Formula; Symmetry; Case; Theory; Remark; Result
gaseous CF3OCHF2; -; name: difluoromethyl trifluoromethyl ether; r²SCAN-D4//ωB97X-D3(BJ); not checked against measurements; "adiabatic electron affinity (the anion is in loosely held pieces) 0.67 eV; anion vertical detachment energy (the anion is in loosely held pieces) 4.64 eV"
Al-terminated θ-CuAl2(001) with adsorbed cyclo[CH2CH2CHCHCH2CHCHCH]; -; -; rev-vdW-DF2; -; "shortest bond from adsorbate C to surface Al 2.05 Å; longest C-C bond length within the adsorbate 1.54 Å"
[Rh(H2O)6]3+ + Cl- = [RhCl(H2O)5]2+ + H2O (aqueous); -; -; ωB97M-V/SMD//B3LYP-D4 with no outer waters; "this method missed its lab check; the method's mean absolute error on like measurements is 8.1 log units"; "log10 of the binding constant at 25 °C 16.3; standard Gibbs energy of reaction at 25 °C -92.8 kJ/mol"
I atom transfer from adsorbed SiClI3 to the Si-terminated NbSi2(10-12) surface, leaving SiClI2*; -; -; r²SCAN+rVV10//rev-vdW-DF2; "the same calculation in rev-vdW-DF2 missed its lab check; the surface itself rearranges"; "activation barrier from the adsorbed reactant 0.03 eV; energy of the transition state relative to the gas-phase reactant -0.78 eV"
gaseous Zn(NEtMe)2; -; name: bis(ethylmethylamido)zinc; binary-encounter-Bethe (BEB) theory on Hartree-Fock orbitals with an ωB97M-V threshold; not checked against measurements; "total electron-impact ionization cross section at 8 eV 0.207 Å²; total electron-impact ionization cross section at 10 eV 1.07 Å²; total electron-impact ionization cross section at 12 eV 1.88 Å²; total electron-impact ionization cross section at 15 eV 3.78 Å²; total electron-impact ionization cross section at 20 eV 8.55 Å²; total electron-impact ionization cross section at 30 eV 15.8 Å²"
H interstitial impurity inside a free-standing trigonal-prismatic (2H) WSe2 monolayer; -; -; rev-vdW-DF2; not checked against measurements; formation energy when neutral (from H2 gas) 1.37 eV
Ti2AlN; P63/mmc; Co on Al's site; RPBE on r²SCAN geometries; not checked against measurements; solution energy (against bulk Co and bulk Al) 1.11 eV
gaseous MgCpBr; -; name: bromo(cyclopentadienyl)magnesium; CCSD(T)//ωB97X-D3(BJ); not checked against measurements; "vertical ionization energy 9.24 eV; adiabatic ionization energy 8.83 eV; adiabatic electron affinity 0.38 eV; anion vertical detachment energy 1.25 eV"
gas-phase dissociation nHexNH2⁺ → CH3CH2CH2CH2CH2⁺ (rearranged) + CH2NH2; -; parent molecule: hexylamine; ωB97M-V//ωB97X-D3(BJ); not checked against measurements; dissociation energy at 0 K 1.75 eV
freestanding HfO2 membrane with (111) faces and 5 cation layers, derived from the polar oIII polymorph (Pca2_1); -; P ∥ c, OH⁻(ads) on the P+ face and H⁺(ads) on the P− face, 1 of each per 45 Å² cell; r²SCAN+rVV10; not checked against measurements; "mean bond length of OH bound to 2 cations (at the polarization's positive face) 2.25 Å; mean Bader charge of OH bound to 2 cations (at the polarization's positive face) -0.69 e"
H_i in a melt-quenched a-InGaZnO4 model, dT/dt = -3 K/ps during the quench; -; site-averaged; DD-PBE0 + transition-state theory with r²SCAN prefactors; "a learned potential made the glass; not checked against measurements"; "log10 of the lowest-barrier hop's rate per second (charge +1, the proton moves to another O, at 100 °C) 4.8; log10 of the lowest-barrier hop's rate per second (charge +1, the proton moves to another O, at 250 °C) 7.1; log10 of the lowest-barrier hop's rate per second (charge +1, the proton moves to another O, at 400 °C) 8.3"
a-WO3 with 4.1 OH/nm² (W native oxide model); -; "tricarbonyl(trimethylenemethane)ruthenium adsorbed on a full inhibitor layer of trimethoxy(propyl)silane (bound by Si(nPr)(OMe)3 + H* → SiC5H13O2* + CH4O; 2.0 per nm²), less one molecule per cell,, 1.46 nm² slab cell, gas phase at 10 Pa"; transition-state theory on HSE06-D3(BJ)//r²SCAN+rVV10; "not checked against measurements; one patch of a glass that a learned potential made; with estimated vibrations"; log10 of the equilibrium fractional coverage by the intact molecule, ignoring reactions (250 °C) -6.0